Task: estimate the LDA result for the (11-20) surface of NiB4 (R-3m) (10.1 Å film).
Answer: vacuum work function 5.42 eV

Q: What does HSE give for a slab cut parallel to the (110) plane of MgCa₄Sr (approximately 8 Å thick, indexed in the ordered unit cell, with Cd on the outermost Ca sites)?
A: The average DOS within approximately ±0.2 eV of the Fermi level is 0.701 states/eV per atom.

Q: What does PET-MAD-S 1.6 (machine-learned potential) give for Sb_P (site 2 of 3) in Ga₄BP₅ (I4̄m2) (1-in-25 replacement)?
A: The energy of substitution is 0.87 eV.

Task: estimate the SG4 result for neutral Se_Te (site 3 of 7) in ordered Sn₀.₅Ge₀.₅Se₀.₁₂₅Te₀.₈₇₅ (P1) (calculated in a cell of 32 atoms).
Answer: calculated widest gap in the density of states around EF 0.213 eV and calculated HOMO-LUMO energy gap ΔEHL 0.213 eV

Q: What does r²SCAN give for the Rh₆Zr₅Sc (010) surface (Cmmm) (13.8 Å thin film)?
A: The avg. NN distance rNN is 2.756 Å, the geometric slab thickness excluding atomic radii is 11.71 Å and the minimum interatomic distance is 2.637 Å.

Q: What does HSEsol give for a (100) film of Zr2Ge (about 8 Å thick, with Sn for the outermost Ge)?
A: The calculated energy band gap is 0.00 eV.

Q: What does rev-vdW-DF2 give for a sheet of LiYI4 (P2/m) (2 layers)?
A: The ionisation energy is 6.47 eV.

Q: What does HSE give for the Ir₂LaGe₂ (100) surface (P4/nmm) (6.4 Å thin film)?
A: The average DOS within approximately ±0.2 eV of the Fermi level is 0.310 states/eV per atom.

Q: What does HSE give for Zn_In in InNbMg₂ (P4/mmm) (1-in-8 replacement)?
A: The energy of substitution is 0.37 eV.

Q: What does BEEF-vdW give for the AuScBa (100) surface (P4/nmm) (12.0 Å thin film) (remark: doubtful: it includes the strain energy of another functional's geometry)?
A: The E_surf is 0.71 J/m^2.

Q: What does WC give for the InAuAg₂ (112̄0) surface (P3m1) (6.0 Å thin film) (remark: doubtful)?
A: The average DOS within approximately ±0.2 eV of the Fermi level is 0.353 states/eV per atom.

Task: estimate the r2SCAN+SOC result for In₅Zn₂Zr₂Hf₂ (Pm).
Answer: V/N 20.6 A^3/atom